Simulation summary

Crystal  Space group  Case  Functional  Remark  Distance from the Ba atom to its nearest neighbour, C (charge +2) [Å]  Displacement of the Ba atom from the lattice site (charge +2) [Å]
4H-SiC  P63mc  Ba on Si's site, on the 2a site with 4 C neighbours at a mean 1.88 Å  DFT (r2SCAN)  this charge state isn't settled  2.40  0.02